{"formula": "rearranged form of bare monoclinic HfO2(001), then modified (added HCl: 5.7 per nm²)", "case": "recoil ejection of HfCl from the surface, HfCl given 15.44 eV along the outward surface normal as one unit, bound by 5 Hf-O and 1 Hf-Cl bonds, Hf 2.21 Å beneath the top atom, 1.06 nm² cell, T = 0 K, one MD run, leaving fragment counted as the kicked atoms and any ligands that stayed on them, without those that detached", "xc": "r2SCAN molecular dynamics", "remark": "may be off, as the trajectory didn't conserve energy well", "kinetic energy of the leaving fragment in the normal direction, t = 14.8 fs [eV]": 13.31, "kinetic energy of the leaving fragment in the normal direction, t = 29.8 fs [eV]": 10.61, "kinetic energy of the leaving fragment in the normal direction, t = 46.3 fs [eV]": 8.49, "kinetic energy of the leaving fragment in the normal direction, t = 65.8 fs [eV]": 6.29, "kinetic energy of the leaving fragment in the normal direction, t = 89.49 fs [eV]": 4.01, "kinetic energy of the leaving fragment in the normal direction, t = 117.97 fs [eV]": 2.59}